compound  symmetry  functional  remark  result
La2Bi4O9  P-3c1, #165  r²SCAN  -  convex hull distance ΔE_hull 111 meV atom⁻¹; cohesive energy Ec 4.87 eV per atom; crystal density 8.31 g/cm3; formation energy with SOC -1.910 eV per atom
MoCr4Ga  F-43m  r²SCAN  -  cell volume per atom 13 Å^3/atom
Ni6Rh5Pt  Immm, #71  r²SCAN  -  unsigned on-site spin magnetic moment (Ni, w/ SOC) 0.99 μ_B; unsigned on-site spin magnetic moment (Rh, w/ SOC) 0.90 μ_B; unsigned on-site spin magnetic moment (Pt, w/ SOC) 0.38 μ_B; total spin moment (SOC included) 10.26 μB per formula unit
LaMg4Zn  P-62m  r²SCAN  -  formation enthalpy -0.2 eV per atom
La2CuS4  P2_1/c, #14  r2SCAN shifted to the HSE06 gap  -  theoretical E_onset − Eg 0.19 eV; direct absorption edge (α = 10 μm⁻¹) 3.27 eV; direct contribution to the absorption coefficient at 589 nm 0.00 per μm; ideal solar conversion efficiency of a 0.5 micron thick PV cell without phonon-assisted absorption 9.8 %
BaAu4Al8Ge  P4mm, #99  r²SCAN  -  magnitude of the Ge quadrupole coupling constant 3.77 MHz; max. NQR freq. (Ge) 0.629 MHz
CaAgSb  P6_3/mmc, #194  r2SCAN+rVV10  -  formation enthalpy -0.8 eV per atom
MoFeSn  F-43m  r²SCAN  -  number of 5p electrons per tin atom in filled states 2.9; occupied Sn 5p band center relative to the valence band maximum -3.04 eV
Mg3Pd4Si  I4/mmm, #139  r²SCAN  -  average Bader volume of Mg 5.4 Å3; average Bader volume of Pd 22.6 Å3; average Bader volume of Si 13.9 Å3
RhCmO3  Pnma, #62  r²SCAN  -  minimum rhodium–oxygen bond distance d_min 2.05 Å; shortest Cm–O bond length 2.29 Å
InCrF6  C2/m, #12  r2SCAN+U+rVV10 shifted to the HSE06 gap  -  refractive index nb at 589 nm 1.52; RI at 589 nm (38° from the c axis) 1.55; refractive index at 589 nm for light polarized at 51° to a 1.60
alpha-BiNbO4  -  r²SCAN  -  average Bader charge of Bi 2.00 e; average Bader charge of Nb 2.88 e; average Bader charge of O -1.22 e
AgV4S8  C2/m, #12  HSE06  -  theoretical Eg 0.1 eV
TaPtTe5  Cmcm, #63  r2SCAN+rVV10  -  R(450 nm) 40 %; R(550 nm) 43 %; R(633 nm) 44 %; R(650 nm) 44 %
Ca2AgAu3Ga4  P-4m2, #115  r²SCAN  metallic, and in good metals electrons carry most of the heat  Pugh ratio (K/G) 3.54; vl 3.61 km/s; S-wave velocity VS 1.64 km/s; mean sound velocity vm 1.84 km/s; Debye temperature 201 K; κL,min 0.52 W m⁻¹ K⁻¹
C5H8N2  P21/c  r2SCAN+rVV10  -  formation enthalpy -0.1 eV per atom